Calculated properties

| Formula | Symmetry | Case | Method | Result | measured |
|---|---|---|---|---|---|
| ZrTi3Ta4Si4 | Amm2 | - | TM | density of states within about 0.4 eV of the Fermi level 0.574 states/eV per atom | - |
| MnReIr10 | C2/m | - | revTPSS | density of states within about 0.4 eV of the Fermi level 0.856 states/eV per atom; spin polarisation near the Fermi level 16.53 %; largest spin moment on one atom 2.850 μB | - |
| Ni2Li | P-3m1 | - | HISS | density of states within about 0.4 eV of the Fermi level 0.380 states/eV per atom; spin polarisation near the Fermi level -31.61 %; largest spin moment on one atom 0.988 μB | - |
| Cu4Ni2Sn3Sb3 | R32 | (11-20) in-plane biaxial strain of +3%, no out-of-plane cell relaxation | HISS | density of states within about 0.4 eV of the Fermi level 0.327 states/eV per atom; energy relative to the unstrained cell 19.53 meV/atom; mean in-plane stress, positive in tension 5.287 GPa | - |
| Rh8CoNi | P2/m | - | DFT (PBEsol) | density of states within about 0.4 eV of the Fermi level 1.374 states/eV per atom; spin polarisation near the Fermi level -7.89 %; shear modulus (Hill average) 161.1 GPa; Young's modulus (Hill average) 405.1 GPa; highest zone-centre vibration of the computed cell 272.7 cm⁻¹; largest spin moment on one atom 1.784 μB | - |
| WC-type tungsten mononitride | - | - | DFT (PBEsol) | density of states within about 0.4 eV of the Fermi level 0.524 states/eV per atom; shear modulus (Hill average) 172.2 GPa; Young's modulus (Hill average) 452.8 GPa; elastic constant C11 670.8 GPa; elastic constant C12 225.3 GPa; elastic constant C13 285.7 GPa | WN (phase not stated): Young's modulus 390 GPa (single crystal) |
| TiTa2C2 | Immm | - | rMS-RPBEl | density of states within about 0.4 eV of the Fermi level 0.446 states/eV per atom | - |
| Ta2GaAl | C2 | - | DFT (PBEsol) | density of states within about 0.4 eV of the Fermi level 0.445 states/eV per atom; highest zone-centre vibration of the computed cell 355.8 cm⁻¹ | - |
| CSn3 | P3m1 | - | DFT-LDA | density of states within about 0.4 eV of the Fermi level 0.346 states/eV per atom | - |
| SrZnNiSi2N | F222 | - | rVV10 | density of states within about 0.4 eV of the Fermi level 0.335 states/eV per atom | - |
| Ge2S3Te | Pmn21 | same cell size and shape as Sn2S3Te | DFT-LDA | density of states within about 0.4 eV of the Fermi level 0.477 states/eV per atom | - |
| Pt4Ge | Cmmm | - | DFT-LDA | density of states within about 0.4 eV of the Fermi level 0.590 states/eV per atom | - |